DFT results

crystal & symmetry & experimental value & method & result \\
\hline
FeV2O6 & C2/m & - & r2SCAN+U & theoretical density 4.13 g/cm³ \\
triclinic Ru1 Sb2 Te1 & P$\bar{1}$, #2 & - & r2SCAN & theoretical density 7.71 g/cm³; formation energy with respect to competing phases -39 meV atom⁻¹; cohesion energy 3.72 eV/atom \\
tetragonal F6 Na1 Ni2 Rb1 & P4mm, #99 & - & r2SCAN+U & theoretical density 4.34 g/cm³ \\
tetragonal Cr1 O4 Y2 & I4/mmm, #139 & - & r2SCAN+U & theoretical density 5.51 g/cm³; formation energy with respect to competing phases 123 meV atom⁻¹ \\
Li2TiO3 & Cmc21 & Li2TiO3 (C2/c): density = 3.42 g/cm³ & r2SCAN+U & theoretical density 2.75 g/cm³ \\
CsVF3 & P63/mmc & - & r2SCAN+rVV10 & theoretical density 4.59 g/cm³; formation energy with respect to competing phases 26 meV atom⁻¹; cohesion energy 4.76 eV/atom \\
orthorhombic Li2 Mg1 S4 Si1 & Pmn2$_1$, #31 & - & r2SCAN+rVV10 & theoretical density 2.03 g/cm³; formation energy with respect to competing phases -1 meV atom⁻¹; cohesion energy 4.11 eV/atom \\
tetragonal silver bismuth tungstate (AgBiW$_2$O$_8$) & I$\bar{4}$, #82 & - & r2SCAN & theoretical density 8.34 g/cm³; formation energy with respect to competing phases 11 meV atom⁻¹; cohesion energy 5.52 eV/atom \\